VRu, slab cut parallel to the (110) plane, ca. 8 Å thick, outermost ruthenium exchanged for iron by GGA-PBEsol (remark: doubtful) -> net magnetic moment 0.01 μB/atom
LaYBi2 (R-3m) by r²SCAN+SOC -> formation energy -1.21 eV/atom
LaAg2Al2 (Cmme), Au substituting for Ag (4-fold site), 1 in 12 by HSE -> density of states within about 0.4 eV of the Fermi level 0.474 states/eV per atom
Ga5AlSn (P4/mmm), substitutional Cd on the Sn site (Cd_Sn), 1-in-4 replacement by HSE (remark: doubtful: it includes the strain energy of another functional's geometry) -> substitution energy -0.09 eV
Pb4SnSSe4(11-20) surface (R3m), 4.3 Å thin film by GGA-PBEsol -> electron affinity 3.32 eV
Cs4CuAg3O4 (Fmm2) by GGA-PBEsol -> volume 25.6 Å³/atom
HfAgZn(110) surface (I4mm), 10.8 Å thin film by r²SCAN -> work function 4.12 eV
potassium hexafluoroarsenate(V) (C2/m), (001) surface plane, 4.2 Å thin film by GGA-PBEsol -> ionization energy 9.40 eV